Li5Ti3O8 (R-3m) | r2SCAN meta-GGA | shear elastic modulus 84 GPa | Young modulus 207 GPa
In4Se3S2 (C2/m, No. 12) | r2SCAN+rVV10 | shear elastic modulus 27 GPa | Young modulus 69 GPa